First-principles data

LaMn₂SbAs (Cmcm, no. 63) by HISS (remark: doubtful) → average volume per atom 23.9 Å³ per atom